Ge$_{23}$Sb$_{23}$Te$_{54}$ glass was studied in r2SCAN (remark: a learned potential made the glass), where its static dielectric constant ε$_{0}$ equals 42.732. 85.9SiO$_{2}$·4.7Al$_{2}$O$_{3}$·9.4SrO glass was studied in r2SCAN with HSE06's shift (remark: a learned potential made the glass), where its calculated Tauc gap equals 7.085 eV and its refractive index n at λ = 633 nm equals 1.509. Within r2SCAN+rVV10, As$_{29}$S$_{71}$ glass (remark: a learned potential made the glass) is found to have a ⟨Z*⟩ of As of 1.85 e and a ⟨Z*⟩ of S of -0.75 e. glassy Co$_{69}$Nb$_{17}$W$_{14}$ was studied in r2SCAN (remark: a learned potential made the glass), where its density equals 10.7 g/cm3.